MnCr2S4 (I41/amd), Al substituting for Mn, 1 in 4; GGA-PBE; length of lattice vector a: 7.094 angstrom; c lattice constant: 10.02 angstrom; avg. dopant–NN distance (4 neighbors): 2.304 angstrom; relative change in mean atomic volume: -0.434 %
4H-GeC (P63mc, #186), bismuth on the germanium site (site 2 of 2), under -2% of biaxial strain in the (0001) plane, 1 in 16; GGA-PBEsol; length of lattice vector a: 3.157 angstrom; c lattice constant: 10.86 angstrom; avg. dopant–NN distance (4 neighbors): 2.181 angstrom; relative change in mean atomic volume: 1.861 %